Calculated properties

With vdW-DF, we obtain for a neutral cobalt-on-iron antisite (next to 8 Co) in Pt₂Co₇Fe₅ [C2/m, monoclinic] (28 atoms per supercell) a near-Fermi-level density of states (DOS, window half-width ≈ 0.4 eV) of 0.968 states/eV per atom, a spin polarization P close to the Fermi level of -64.93 %, a net spin magnetisation per cell of 52 μB and a highest spin magnetic moment among all atomic sites of 2.809 μB. With DFT (PBEsol), we obtain for a neutral magnesium-on-gold antisite (3-fold site) in AuMgP [P3m1, trigonal] (24 atoms per supercell) a near-Fermi-level density of states (DOS, window half-width ≈ 0.4 eV) of 0.196 states/eV per atom. With r2SCAN meta-GGA, we obtain for Ga₂Cu₅Au [I4/mmm, tetragonal] a near-Fermi-level density of states (DOS, window half-width ≈ 0.4 eV) of 0.281 states/eV per atom. Calculations on a neutral gold-on-platinum antisite (site 2 of 2) in Zn₁₀AuPt₄ [C2/m, monoclinic] (45 atoms per supercell) with DFT (PBEsol) yield a near-Fermi-level density of states (DOS, window half-width ≈ 0.4 eV) of 0.329 states/eV per atom. With DFT (PBEsol), we obtain for a neutral magnesium vacancy (site 1 of 2) in CuMg₂ [Fddd, orthorhombic] (36 atoms per supercell) a near-Fermi-level density of states (DOS, window half-width ≈ 0.4 eV) of 0.335 states/eV per atom. With r2SCAN+SOC, we obtain for a bismuth-on-indium substitution in D019 InTi₃ (1 out of 6) a near-Fermi-level density of states (DOS, window half-width ≈ 0.4 eV) of 1.080 states/eV per atom. Calculations on Ru3Rh4Co7 [P3m1] with DFT (PBEsol) yield a near-Fermi-level density of states (DOS, window half-width ≈ 0.4 eV) of 1.141 states/eV per atom, a spin polarization P close to the Fermi level of -11.73 %, a Hill-averaged shear modulus G_H of 132.3 GPa, a VRH-averaged elastic modulus E of 340.8 GPa, an elastic constant C11 of 476.7 GPa and an elastic constant C12 of 176.5 GPa. Calculations on Bi₈Rh₃Y₄ [P-4m2, tetragonal] with DFT-LDA yield a near-Fermi-level density of states (DOS, window half-width ≈ 0.4 eV) of 0.641 states/eV per atom. Calculations on As substituting for N in Hf2ZrAgN [P2/m] (1 in 6) with DFT (PBEsol) yield a near-Fermi-level density of states (DOS, window half-width ≈ 0.4 eV) of 0.572 states/eV per atom. With r2SCAN meta-GGA, we obtain for a neutral magnesium vacancy in GaCo₆MgC₂ [Fm-3m, cubic] (40 atoms per supercell) a near-Fermi-level density of states (DOS, window half-width ≈ 0.4 eV) of 0.767 states/eV per atom, a spin polarization P close to the Fermi level of -24.82 %, a net spin magnetisation per cell of 21.87 μB and a highest spin magnetic moment among all atomic sites of 1.038 μB. Calculations on a neutral interstitial lithium atom in Al₄N₂PAs [P3m1, trigonal] (32 atoms per supercell) with DFT (PBEsol) yield a near-Fermi-level density of states (DOS, window half-width ≈ 0.4 eV) of 0.135 states/eV per atom. With r2SCAN meta-GGA, we obtain for a titanium-on-scandium substitution in Heusler GaNi₂Sc (1 out of 8) a near-Fermi-level density of states (DOS, window half-width ≈ 0.4 eV) of 0.635 states/eV per atom. Calculations on Ta substituting for Zr in Zr2N2Te [P-3m1] (1 in 12) with BEEF-vdW yield a near-Fermi-level density of states (DOS, window half-width ≈ 0.4 eV) of 0.147 states/eV per atom. Calculations on a barium-on-strontium substitution in In₂IrSr [Cmcm, orthorhombic] (1 out of 8) with DFT (PBEsol) yield a near-Fermi-level density of states (DOS, window half-width ≈ 0.4 eV) of 0.481 states/eV per atom. With HSE06 hybrid DFT, we obtain for PtAgCuAl3 [Pmm2] a near-Fermi-level density of states (DOS, window half-width ≈ 0.4 eV) of 0.348 states/eV per atom. With DFT (PBEsol), we obtain for a neutral palladium vacancy (site 2 of 5) in BiAuPd₁₄ [P4/mmm, tetragonal] (32 atoms per supercell) a near-Fermi-level density of states (DOS, window half-width ≈ 0.4 eV) of 1.300 states/eV per atom. Calculations on a neutral zinc vacancy in AlZn₃Sc₂ [P6₃/mmc, hexagonal] (36 atoms per supercell) with HSE06 hybrid DFT yield a near-Fermi-level density of states (DOS, window half-width ≈ 0.4 eV) of 0.571 states/eV per atom. With r2SCAN meta-GGA, we obtain for Al₃Ga₄ZnSr₂ [P-4m2, tetragonal] a near-Fermi-level density of states (DOS, window half-width ≈ 0.4 eV) of 0.234 states/eV per atom. With r2SCAN meta-GGA, we obtain for a beryllium-on-cobalt substitution in CoPdO₂ delafossite (1 out of 7) a near-Fermi-level density of states (DOS, window half-width ≈ 0.4 eV) of 0.229 states/eV per atom. Calculations on a neutral interstitial hydrogen atom in La₂Ca₄As₃O₂ [I4/mmm, tetragonal] (44 atoms per supercell) with optB86b-vdW (remark: doubtful) yield a near-Fermi-level density of states (DOS, window half-width ≈ 0.4 eV) of 0.222 states/eV per atom. Calculations on a neutral platinum vacancy in Pt₃Hf₅ [P6₃/mcm, hexagonal] (32 atoms per supercell) with DFT (PBEsol) yield a near-Fermi-level density of states (DOS, window half-width ≈ 0.4 eV) of 0.950 states/eV per atom. With HSE12, we obtain for a phosphorus-on-oxygen substitution (next to 2 Sc and 2 Y) in Sc₂YO₄ [Cmcm, orthorhombic] (1 out of 24) a near-Fermi-level density of states (DOS, window half-width ≈ 0.4 eV) of 0.100 states/eV per atom. With DFT (PBEsol), we obtain for a bismuth-on-silver substitution (3-fold site) in Pb₂Ag₅O₆ [P-31m, trigonal] (1 out of 10) a near-Fermi-level density of states (DOS, window half-width ≈ 0.4 eV) of 0.241 states/eV per atom. With DFT (PBEsol), we obtain for Ni substituting for Cu (site 3 of 3) in Cu5Si2S7 [P1] (1 in 10) a near-Fermi-level density of states (DOS, window half-width ≈ 0.4 eV) of 0.411 states/eV per atom, a spin polarization P close to the Fermi level of -12.71 %, a net spin magnetisation per cell of 1.715 μB and a highest spin magnetic moment among all atomic sites of 0.784 μB.